First-principles data

Q: What does r2SCAN+rVV10//rev-vdW-DF2 give for CNC(CH₂)NC* → CH₂CNC* + CN* on Ru(0001) precovered with 3.9 N atoms/nm² (1.02 nm² cell) (remark: not checked against measurements; the layer rearranges into a higher form than its reference, and a lower one may exist; the search may have missed a lower arrangement of the layer)?
A: The ΔE$_r$ (each adsorbed species calculated separately) is 0.14 eV.

Task: estimate the r2SCAN+rVV10//rev-vdW-DF2 result for the formation of 2 NH$_2$* from N$_2$H$_4$* on Mo(110) at a precoverage of 7.1 NH nm⁻² (1.12 nm² surface supercell) (remark: not checked against measurements; the layer has a lower arrangement that the search missed; the search may have missed a lower arrangement of the layer).
Answer: ΔE$_r$ (each adsorbed species calculated separately) -3.13 eV

Task: estimate the r2SCAN+rVV10//rev-vdW-DF2 result for the dissociation of adsorbed RhF$_3$ into adsorbed RhF$_2$ and F on Rh(111) (remark: this method puts whole depositions too far uphill; the slab's lower magnetic state isn't used).
Answer: ΔE$_r$ (each adsorbed species calculated separately) -0.18 eV

Q: What does optB88-vdW//rev-vdW-DF2 give for the reaction AlH(Cp)* → Al(Cp)* + H* on Al/Co-terminated CoAl(110) (remark: this method puts whole depositions too far uphill)?
A: The ΔE$_r$ (each adsorbed species calculated separately) is -0.55 eV.

Q: What does rev-vdW-DF2//r2SCAN+rVV10 give for the reaction O-[C3H9Si]* + MoCl5 → O-MoCl4* + [C3H9Si]Cl at a full inhibitor layer of (dimethylamino)trimethylsilane (bound by SiMe3(NMe2) + H* → SiC3H9* + C2H7N; 2.8 per nm²), less one molecule per cell, on amorphous SiO$_2$ film surface with an areal OH density of 4.1/nm² (1.45 nm² surface unit cell) (remark: not checked against measurements; one patch of a glass that a learned potential made; the slab has a lower form)?
A: The reaction energy from the separated reactants to the adsorbed products is -0.10 eV and the overall reaction energy, separated reactants to separated products is 0.08 eV.

Q: What does optB88-vdW//rev-vdW-DF2 give for the reaction Ir(hfac)(CO)2* + O* → Ir(CO)2* + CF3C(O)2CHC(CF3)O* on Ir(211) (hfac: hexafluoroacetylacetonate) (remark: this method puts whole depositions too far uphill)?
A: The ΔE$_r$ (each adsorbed species calculated separately) is 0.31 eV.